First-principles data

Crystal & Space group & Theory & Remark & Result \\
\hline
In₄S₃ & Pnnm, #58 & HSE06+SOC & - & undoped conductivity over relaxation time (600 K) 0.00017 ×10¹⁸ per Ω m s; undoped conductivity over relaxation time (900 K) 0.0093 ×10¹⁸ per Ω m s \\
ScPtP & Pnma & HSE06+SOC & - & undoped conductivity over relaxation time (c, 300 K) 21 ×10¹⁸ per Ω m s; undoped conductivity over relaxation time (c, 600 K) 22 ×10¹⁸ per Ω m s; undoped conductivity over relaxation time (c, 900 K) 24 ×10¹⁸ per Ω m s \\
MoTe2 & P-6m2 & r2SCAN+SOC & The undoped crystal's own electrons and holes change the coefficient by 10 μV/K or more up to 10¹⁹ per cm³ at 900 K, and the second set's often at heavier doping and lower temperature too. Those values hang on the gap, and on giving electrons and holes the same relaxation time. r2SCAN usually makes a gap too narrow. HSE06 gives these bands a gap of 1.17 eV & undoped conductivity over relaxation time (600 K) 0.0016 ×10¹⁸ per Ω m s; undoped conductivity over relaxation time (900 K) 0.059 ×10¹⁸ per Ω m s \\
BeSiZr & P6₃/mmc, #194 & r2SCAN+SOC & The undoped crystal's own electrons and holes change the coefficient by 10 μV/K or more up to 10²¹ per cm³ at 300 K, up to 10²¹ at 600 K and up to 10²¹ at 900 K, and the second set's often at heavier doping and lower temperature too. Those values, of which some even have their sign reversed, hang on the overlap, and on giving electrons and holes the same relaxation time. HSE06 gives these bands no gap & undoped conductivity over relaxation time (a, 300 K) 110 ×10¹⁸ per Ω m s; undoped conductivity over relaxation time (a, 600 K) 130 ×10¹⁸ per Ω m s; undoped conductivity over relaxation time (a, 900 K) 150 ×10¹⁸ per Ω m s; undoped conductivity over relaxation time (c, 300 K) 130 ×10¹⁸ per Ω m s; undoped conductivity over relaxation time (c, 600 K) 140 ×10¹⁸ per Ω m s; undoped conductivity over relaxation time (c, 900 K) 160 ×10¹⁸ per Ω m s \\
Cu₂S₂Se₂SiZn & Fmm2, #42 & r2SCAN+SOC & - & undoped conductivity over relaxation time (900 K) 0.0043 ×10¹⁸ per Ω m s \\
wolframite-type InVO4 & P2/c & r2SCAN+SOC & - & undoped conductivity over relaxation time (best conducting, 900 K) 7.2e-05 ×10¹⁸ per Ω m s; undoped conductivity over relaxation time (second, 900 K) 4.2e-05 ×10¹⁸ per Ω m s; undoped conductivity over relaxation time (third, 900 K) 3.3e-05 ×10¹⁸ per Ω m s \\
AlCdCuTe₃ & Cm, #8 & r2SCAN+SOC & The undoped crystal's own electrons and holes change the coefficient by 10 μV/K or more up to 10¹⁸ per cm³ at 900 K, and the second set's often at heavier doping and lower temperature too. Those values hang on the gap, and on giving electrons and holes the same relaxation time. r2SCAN usually makes a gap too narrow. HSE06 gives these bands a gap of 1.36 eV & undoped conductivity over relaxation time (best conducting, 600 K) 0.00067 ×10¹⁸ per Ω m s; undoped conductivity over relaxation time (best conducting, 900 K) 0.031 ×10¹⁸ per Ω m s; undoped conductivity over relaxation time (second, 600 K) 0.00034 ×10¹⁸ per Ω m s; undoped conductivity over relaxation time (second, 900 K) 0.012 ×10¹⁸ per Ω m s; undoped conductivity over relaxation time (third, 600 K) 0.00022 ×10¹⁸ per Ω m s; undoped conductivity over relaxation time (third, 900 K) 0.0070 ×10¹⁸ per Ω m s \\
Bi₂O₂Se₃Sr₂ & C2/m, #12 & HSE06+SOC & - & undoped conductivity over relaxation time (best conducting, 600 K) 8e-05 ×10¹⁸ per Ω m s; undoped conductivity over relaxation time (best conducting, 900 K) 0.0086 ×10¹⁸ per Ω m s; undoped conductivity over relaxation time (second, 600 K) 5.4e-05 ×10¹⁸ per Ω m s; undoped conductivity over relaxation time (second, 900 K) 0.0054 ×10¹⁸ per Ω m s; undoped conductivity over relaxation time (third, 600 K) 8.4e-06 ×10¹⁸ per Ω m s; undoped conductivity over relaxation time (third, 900 K) 0.00089 ×10¹⁸ per Ω m s \\
Pt₃Sc₂Si₂ & Pbam, #55 & HSE06+SOC & - & undoped conductivity over relaxation time (c, 300 K) 83 ×10¹⁸ per Ω m s; undoped conductivity over relaxation time (c, 600 K) 86 ×10¹⁸ per Ω m s; undoped conductivity over relaxation time (c, 900 K) 91 ×10¹⁸ per Ω m s \\
velikite (Cu₂HgS₄Sn) & - & HSE06+SOC & - & undoped conductivity over relaxation time (600 K) 0.0044 ×10¹⁸ per Ω m s; undoped conductivity over relaxation time (900 K) 0.083 ×10¹⁸ per Ω m s \\
Ag₂Ga₂STe₃ & C2, #5 & HSE06+SOC & - & undoped conductivity over relaxation time (900 K) 0.0010 ×10¹⁸ per Ω m s \\
Ag₅F₈Sc & C2, #5 & r2SCAN+SOC & The undoped crystal's own electrons and holes change the coefficient by 10 μV/K or more up to 10¹⁹ per cm³ at 900 K, and the second set's often at heavier doping and lower temperature too. Those values, of which some even have their sign reversed, hang on the gap, and on giving electrons and holes the same relaxation time. r2SCAN usually makes a gap too narrow. HSE06 gives these bands a gap of 2.71 eV; The holes are so heavy that they may hop rather than move in bands, which the calculation assumes & undoped conductivity over relaxation time (best conducting, 900 K) 0.0080 ×10¹⁸ per Ω m s; undoped conductivity over relaxation time (second, 900 K) 0.0072 ×10¹⁸ per Ω m s; undoped conductivity over relaxation time (third, 900 K) 0.0061 ×10¹⁸ per Ω m s \\
YCu2ScTe4 & P2/m & r2SCAN+SOC & The undoped crystal's own electrons and holes change the coefficient by 10 μV/K or more up to 10¹⁸ per cm³ at 300 K, up to 10¹⁹ at 600 K and up to 10²⁰ at 900 K, and the second set's often at heavier doping and lower temperature too. Those values hang on the gap, and on giving electrons and holes the same relaxation time. r2SCAN usually makes a gap too narrow. HSE06 gives these bands a gap of 0.49 eV & undoped conductivity over relaxation time (third, 300 K) 0.044 ×10¹⁸ per Ω m s; undoped conductivity over relaxation time (third, 600 K) 0.47 ×10¹⁸ per Ω m s; undoped conductivity over relaxation time (third, 900 K) 1.6 ×10¹⁸ per Ω m s \\
Ag₂CdS₃SeSi & Cm, #8 & r2SCAN+SOC & The undoped crystal's own electrons and holes change the coefficient by 10 μV/K or more up to 10¹⁸ per cm³ at 900 K, and the second set's often at heavier doping and lower temperature too. Those values hang on the gap, and on giving electrons and holes the same relaxation time. r2SCAN usually makes a gap too narrow. HSE06 gives these bands a gap of 1.85 eV & undoped conductivity over relaxation time (best conducting, 900 K) 0.0052 ×10¹⁸ per Ω m s; undoped conductivity over relaxation time (second, 900 K) 0.0048 ×10¹⁸ per Ω m s; undoped conductivity over relaxation time (third, 900 K) 0.0035 ×10¹⁸ per Ω m s \\
O₅Sr₂Zn₃ & Immm, #71 & r2SCAN+SOC & The undoped crystal's own electrons and holes change the coefficient by 10 μV/K or more up to 10¹⁸ per cm³ at 900 K, and the second set's often at heavier doping and lower temperature too. Those values hang on the gap, and on giving electrons and holes the same relaxation time. r2SCAN usually makes a gap too narrow. HSE06 gives these bands a gap of 2.01 eV & undoped conductivity over relaxation time (a, 600 K) 0.00042 ×10¹⁸ per Ω m s; undoped conductivity over relaxation time (a, 900 K) 0.017 ×10¹⁸ per Ω m s; undoped conductivity over relaxation time (b, 600 K) 0.00074 ×10¹⁸ per Ω m s; undoped conductivity over relaxation time (b, 900 K) 0.029 ×10¹⁸ per Ω m s; undoped conductivity over relaxation time (c, 600 K) 0.00048 ×10¹⁸ per Ω m s; undoped conductivity over relaxation time (c, 900 K) 0.019 ×10¹⁸ per Ω m s \\
AlCu₂InSe₄ & I4̄, #82 & HSE06+SOC & - & undoped conductivity over relaxation time (900 K) 0.00094 ×10¹⁸ per Ω m s \\